Computed values

1. pair of bare Mo(110) and, as its reference, amorphous SiO2 with 4.1 OH/nm², initial uptake of bis(cyclopentadienyl)dihydridomolybdenum after the inhibitor (dimethylamino)trimethylsilane (100 Pa; a full layer wherever it stays), partial pressure of the precursor: 10 Pa: transition-state theory on rev-vdW-DF2//r2SCAN+rVV10 (no better than guessing on published processes) (remark: this method missed its lab check on sticking probabilities; first steps on ideal surfaces, not a film's selectivity; one patch of a glass that a learned potential made; the slab has a lower form; this approach missed its lab check on selectivity; uptake on Mo(110) is rough; uptake on SiO2 is rough) log10 of the uptake rate on Mo(110) over that on SiO2 (150 °C) 33.7, log10 of the uptake rate on Mo(110) over that on SiO2 (250 °C) 27.2